First-principles data

compound  space group  case  method  remark  result  experiment
TiIrP  Pnma, orthorhombic  neutral P-on-Ti antisite defect, 24 atoms per supercell  BLYP  -  density of states within about 0.4 eV of the Fermi energy 0.433 states/eV per atom  -
Mo2Ru3Ni  P-6m2  W substituting for Mo, 25% W  WC  doubtful  total magnetization of the cell 0.001 Bohr magnetons; largest on-site spin moment 0.002 Bohr magnetons  -
Hf5S2Se6Te2  P3m1, trigonal  neutral Te vacancy (site 2 of 2), 45-atom supercell, elemental reference states  HSE06+D3(BJ)  doubtful: it includes the strain energy of another functional's geometry  energy of formation 3.49 eV  -
LaCoN3  P-1  neutral Co vacancy, 30-atom cell, from the pure elements  DFT-PBEsol  -  energy of formation 1.51 eV  -
PdZrMoSe6  Cm, monoclinic  atomically thin sheet, 2 ML  r²SCAN+D3(BJ)  doubtful  work function Φ 5.66 eV  -
VMo2TaS8  P-6m2, hexagonal  neutral S vacancy (site 4 of 4), 36 atoms per supercell  rVV10  -  density of states within about 0.4 eV of the Fermi energy 0.356 states/eV per atom; near-E_F spin polarization 6.61 %; total magnetization of the cell 1.476 Bohr magnetons; largest on-site spin moment 0.421 Bohr magnetons  -
NiFe  P6_3/mmc, hexagonal  -  DFT-r2SCAN  -  density of states within about 0.4 eV of the Fermi energy 0.915 states/eV per atom; near-E_F spin polarization -67.44 %; largest on-site spin moment 2.877 Bohr magnetons  Fe0.5Ni0.5 (alloy, Fm-3m): ordered moment = 2.6 μB (for Fe, neutron diffraction and magnetometry)
Ga3AlN4  Cm, monoclinic  (0 1 0) slab, film 7.9 angstroms in thickness  r²SCAN+D3(BJ)  doubtful: it includes the strain energy of another functional's geometry  γ_surf 2.33 J m-2  -